Computed values

When hafnium-site barium neighboring hafnium-site niobium in monoclinic hafnium dioxide (charge -2, spin 1/2, about C1 symmetry, nucleus: Hf with 7 O at 2.05 to 2.23 Å, 3.37 Å from the atom with the most spin) is calculated with DD-PBE0 on HSE06 geometries (remark: hardly checked against measurements for such a metal; the isotropic part lacks core polarization), the ¹⁷⁷Hf Fermi contact hyperfine interaction is 16.2 MHz and the dipolar ¹⁷⁷Hf hyperfine coupling constant T (A∥ = a_iso + 2T) is 0.35 MHz. When N on O's site next to W on Hf's site in HfZrO4 (Pc) (polar orthorhombic phase, Hf and Zr in alternate (001) planes, charge -1, spin 1, on the O site with 2 Hf and 2 Zr at a mean 2.19 Å, about C1 symmetry, nucleus: Hf with 7 O at 2.05 to 2.27 Å, 3.53 Å from the atom with the most spin) is calculated with PBEsol on HSE06 geometries (remark: hardly checked against measurements for such a metal; the isotropic part lacks core polarization), the ¹⁷⁷Hf Fermi contact hyperfine interaction is 4.78 MHz and the dipolar ¹⁷⁷Hf hyperfine coupling constant T (A∥ = a_iso + 2T) is 0.34 MHz.